{"compound": "reactant complex of the gas-phase protolysis Ir(acac)(CO)2 + HCOOH → Ir(HCOO)(CO)2 + Hacac", "system": "singlet; Hacac: acetylacetone (enol), acac: acetylacetonate", "method": "r2SCAN-D4//ωB97X-D3(BJ)", "remark": "not checked against measurements", "ΔH(298 K) relative to separated reactants [kJ mol⁻¹]": -29.6}
{"compound": "prereaction complex for the ligand exchange MoOCl4(g) + AlH(CH3)2(g) → MoH(O)Cl3(g) + Al(CH3)2Cl(g)", "system": "singlet", "method": "PW6B95-D3(BJ)//ωB97X-D3(BJ)", "remark": "not checked against measurements", "ΔH(298 K) relative to separated reactants [kJ mol⁻¹]": -44.6}
{"compound": "reactant complex of the gas-phase oxidative addition Rh(acac) + CH3OH → RhH(CH3O)(acac)", "system": "triplet; acac: acetylacetonate", "method": "PW6B95-D3(BJ)//ωB97X-D3(BJ)", "remark": "not checked against measurements; a ground state's spin is unsure", "ΔH(298 K) relative to separated reactants [kJ mol⁻¹]": -66.0}
{"compound": "pre-reaction complex of the gas-phase oxidative addition RhCl(CO) + H2O → RhH(OH)Cl(CO)", "system": "triplet", "method": "PBE0-D3(BJ)//ωB97X-D3(BJ)", "remark": "not checked against measurements", "ΔH(298 K) relative to separated reactants [kJ mol⁻¹]": -54.7}
{"compound": "post-reactive complex for MoO2I2 + AlH(CH3)2 → MoH(O)2I + Al(CH3)2I (ligand exchange, gas phase)", "system": "singlet", "method": "ωB97M-V//ωB97X-D3(BJ)", "remark": "not checked against measurements", "ΔH(298 K) relative to separated reactants [kJ mol⁻¹]": -169.9}
{"compound": "entrance-channel complex of the gas-phase ZnCl2 + N2H4 → Zn(NH2NH)Cl + HCl protolysis", "system": "singlet", "method": "r2SCAN-D4//ωB97X-D3(BJ)", "remark": "not checked against measurements", "ΔH(298 K) relative to separated reactants [kJ mol⁻¹]": -103.6}
{"compound": "entrance-channel complex of the gas-phase BCl3 + H2O2 → BCl2OOH + HCl protolysis", "system": "singlet", "method": "r2SCAN-D4//ωB97X-D3(BJ)", "remark": "not checked against measurements", "ΔH(298 K) relative to separated reactants [kJ mol⁻¹]": -32.1}
{"compound": "the product complex of the gas-phase reaction Hf(CH3)2Cp2 + SiH(NH2)3 → HfH(CH3)Cp2 + Si(CH3)(NH2)3", "system": "singlet; second reactant: a molecular model of a hydride on nitride; surface modeled: silicon nitride", "method": "ωB97M-V//ωB97X-D3(BJ)", "remark": "not checked against measurements", "ΔH(298 K) relative to separated reactants [kJ mol⁻¹]": -57.0}
{"compound": "reactant complex of the gas-phase abstraction TaH3Cp2 + H → TaH2Cp2 + H2", "system": "doublet", "method": "r2SCAN-D4//ωB97X-D3(BJ)", "remark": "not checked against measurements; strong spin-orbit coupling is left out", "ΔH(298 K) relative to separated reactants [kJ mol⁻¹]": -3.2}
{"compound": "entrance-channel complex of the protolysis MoF6(g) + (CH3)2NNH2(g) → Mo(CH3N(CH3)NH)F5(g) + HF(g)", "system": "singlet", "method": "ωB97M-V//ωB97X-D3(BJ)", "remark": "not checked against measurements", "ΔH(298 K) relative to separated reactants [kJ mol⁻¹]": -66.7}
{"compound": "reactant complex (RC) for the abstraction Zn(CH3)2(g) + CH3(g) → Zn(CH2)(CH3)(g) + CH4(g)", "system": "doublet", "method": "r2SCAN-D4//ωB97X-D3(BJ)", "remark": "not checked against measurements", "ΔH(298 K) relative to separated reactants [kJ mol⁻¹]": -12.8}
{"compound": "the reactant complex of the gas-phase abstraction Ir(EtCp)(chd) + CH3 → Ir(cyclo[C(CHCH3)CHCHCHCH])(chd) + CH4", "system": "doublet; chd: 1,3-cyclohexadiene", "method": "PW6B95-D3(BJ)//ωB97X-D3(BJ)", "remark": "not checked against measurements", "ΔH(298 K) relative to separated reactants [kJ mol⁻¹]": -5.2}
{"compound": "the product complex of the gas-phase ligand exchange BBr3 + Al(CH3)3 → BBr2CH3 + Al(CH3)2Br", "system": "singlet", "method": "ωB97M-V//ωB97X-D3(BJ)", "remark": "not checked against measurements", "ΔH(298 K) relative to separated reactants [kJ mol⁻¹]": -168.5}
{"compound": "product complex for CH3CH2OH + Si(OCH3)(OSiH3)3 → Si(OH)(OSiH3)3 + CH3CH2OCH3 in the gas phase", "system": "singlet; second reactant: a molecular model of a methoxy group; surface modeled: silica", "method": "PW6B95-D3(BJ)//ωB97X-D3(BJ)", "remark": "not checked against measurements", "ΔH(298 K) relative to separated reactants [kJ mol⁻¹]": -52.9}
{"compound": "the reactant complex of the gas-phase oxygen transfer MoCl4 + N2O → MoOCl4 + N2", "system": "triplet", "method": "PW6B95-D3(BJ)//ωB97X-D3(BJ)", "remark": "not checked against measurements", "ΔH(298 K) relative to separated reactants [kJ mol⁻¹]": -13.3}
{"compound": "pre-reactive complex for gas-phase ligand exchange between HfI4 and SiH3N(CH3)2 to give Hf(N(CH3)2)I3 and SiH3I", "system": "singlet", "method": "PW6B95-D3(BJ)//ωB97X-D3(BJ)", "remark": "not checked against measurements", "ΔH(298 K) relative to separated reactants [kJ mol⁻¹]": -62.2}
{"compound": "reactant-side complex (gas-phase insertion, RhH(CO)4 + SiH2 → Rh(SiH3)(CO)4)", "system": "singlet", "method": "r2SCAN-D4//ωB97X-D3(BJ)", "remark": "not checked against measurements", "ΔH(298 K) relative to separated reactants [kJ mol⁻¹]": -80.7}
{"compound": "product complex of the gas-phase ligand exchange Ni(acac)2 + AlCl3 → Ni(acac)Cl + Al(acac)Cl2", "system": "triplet; acac: acetylacetonate", "method": "PW6B95-D3(BJ)//ωB97X-D3(BJ)", "remark": "not checked against measurements; a ground state's spin is unsure", "ΔH(298 K) relative to separated reactants [kJ mol⁻¹]": -197.4}
{"compound": "pre-reactive complex for CH3CH2OH + cyclo-(OSiH2OSiH2) → CH3CH2OSiH2OSiH2OH (gas phase)", "system": "singlet; second reactant: a molecular model of a siloxane ring of two Si; surface modeled: silica", "method": "r2SCAN-D4//ωB97X-D3(BJ)", "remark": "not checked against measurements", "ΔH(298 K) relative to separated reactants [kJ mol⁻¹]": -32.8}
{"compound": "pre-reactive complex for C6H5NH2 + cyclo-(OSiH2OSiH2) → C6H5NHSiH2OSiH2OH (gas phase)", "system": "singlet; second reactant: a molecular model of a siloxane ring of two Si; surface modeled: silica", "method": "r2SCAN-D4//ωB97X-D3(BJ)", "remark": "not checked against measurements", "ΔH(298 K) relative to separated reactants [kJ mol⁻¹]": -37.5}
{"compound": "the reactant complex of the gas-phase reaction HfCp2Cl2 + Si(OH)(CH3)(OSiH3)2 → Hf(OSi(CH3)(OSiH3)2)CpCl2 + CpH", "system": "singlet; second reactant: a molecular model of a silanol beside a methyl; surface modeled: a low-k organosilicate", "method": "PBE0-D3(BJ)//ωB97X-D3(BJ)", "remark": "not checked against measurements", "ΔH(298 K) relative to separated reactants [kJ mol⁻¹]": -41.0}
{"compound": "reactant complex of the gas-phase abstraction Ni(EtCp)2 + OH → Ni(cyclo[C(CHCH3)CHCHCHCH])(EtCp) + H2O", "system": "doublet", "method": "ωB97M-V//ωB97X-D3(BJ)", "remark": "not checked against measurements", "ΔH(298 K) relative to separated reactants [kJ mol⁻¹]": -102.9}
{"compound": "post-reactive complex for GaF3 + Al(C2H5)3 → Ga(C2H5)F2 + Al(C2H5)2F (ligand exchange, gas phase)", "system": "singlet", "method": "PW6B95-D3(BJ)//ωB97X-D3(BJ)", "remark": "not checked against measurements", "ΔH(298 K) relative to separated reactants [kJ mol⁻¹]": -326.5}
{"compound": "the reactant complex of the gas-phase insertion TaCl5 + SiH2 → Ta(SiH2Cl)Cl4", "system": "singlet", "method": "PBE0-D3(BJ)//ωB97X-D3(BJ)", "remark": "not checked against measurements", "ΔH(298 K) relative to separated reactants [kJ mol⁻¹]": -122.0}